First-principles data

ScFe5 [P6/mmm] by DFT-PBEsol => mean atomic volume 12.8 Å³/atom
Hf2Nb3RuN6 [No. 38] by DFT-PBEsol => mean atomic volume 10.8 Å³/atom